Cd5Al3 (Amm2), -1% biaxial strain in the (001) plane / optB86b-vdW / DOS within ~0.2 eV of EF 0.355 states/eV per atom
Mn2FePt (P4/mmm), on the lattice of Mn2FeNi / PBE+rVV10L / DOS within ~0.2 eV of EF 1.091 states/eV per atom / spin polarisation of the electronic states near the Fermi level 12.56 % / highest spin moment of any atom 3.515 μ_B
half-Heusler MgAuSn, +2.4% uniaxial strain along [110] / PBE+D3+SOC / DOS within ~0.2 eV of EF 0.338 states/eV per atom / Fermi velocity averaged over the Fermi surface 9.308 10⁵ m/s
Co2NiCu (I4/mmm) / TPSS / DOS within ~0.2 eV of EF 1.049 states/eV per atom / Fermi velocity averaged over the Fermi surface 2.839 10⁵ m/s / spin polarisation of the electronic states near the Fermi level -70.64 % / highest spin moment of any atom 1.673 μ_B
T′-La2PdO4 (I4/mmm), at 2 GPa / r2SCAN+rVV10 (remark: doubtful) / DOS within ~0.2 eV of EF 0.262 states/eV per atom
SnPb4C3Ge2 (P3m1) / PBEsol / DOS within ~0.2 eV of EF 0.412 states/eV per atom
Mn3Se2 (P4mm), +4.5% shear strain between [100] and [001] / PBEsol / DOS within ~0.2 eV of EF 0.770 states/eV per atom / spin polarisation of the electronic states near the Fermi level -28.93 % / highest spin moment of any atom 2.499 μ_B / strain energy 3.964 meV atom⁻¹ / shear component of the stress tensor 1.853 GPa
Y3Sc3FeSb2 (Amm2), -1% uniaxial strain along [010] / LAK / DOS within ~0.2 eV of EF 0.849 states/eV per atom